Formula; Symmetry; Case; Functional; Remark; Surface energy [J/m²]
V4W3 intermetallic; I4/mmm; (103) slab; r2SCAN meta-GGA; -; 3.2
Ti3SnC; Pm-3m; (100) surface; r2SCAN meta-GGA; -; 1.6
indium tin bromide (In2SnBr6); R3; (2-1-13) slab; r²SCAN+rVV10; -; 0.2
VSe2I2(010) surface; C2/m; -; r2SCAN meta-GGA; -; 0.1
Mo6GaGe; Pm-3; (221) surface; r2SCAN meta-GGA; -; 2.9
copper palladium telluride (CuPd5Te8); F-43m; (111) slab, another cut; r2SCAN meta-GGA; -; 0.4
titanium nitride (Ti3N2); Immm; (103) slab; r²SCAN+rVV10; -; 2.0
barium aluminum oxide (Ba5Al6O14); Cmc2_1; (110) slab; r2SCAN meta-GGA; -; 0.9
NiSn intermetallic; P6_3/mmc; (10-10) slab, no spin; r2SCAN meta-GGA; -; 1.3
calcium nickel germanide (CaNiGe2); Cmcm; (131) slab, no spin; DFT (PBEsol); -; 1.0
hafnium indium nitride (Hf2InN); P6_3/mmc; (10-10) slab; r2SCAN meta-GGA; -; 1.5
Nd3Au3Bi4 intermetallic; I-43d; (310) slab; r²SCAN+rVV10; may be polar; 1.1
vanadium iron silicide (VFe3Si2); C2/m; (001) slab; r2SCAN meta-GGA; -; 1.8
Tb2Ir2Be intermetallic; C2/c; (100) slab; r2SCAN meta-GGA; -; 1.5
ordered Mg2In2.5Ga0.5(201) surface; P-1; -; r2SCAN meta-GGA; -; 0.5
Zn8Ge4Si4SbP15(-121) surface; P1; -; r2SCAN meta-GGA; -; 0.9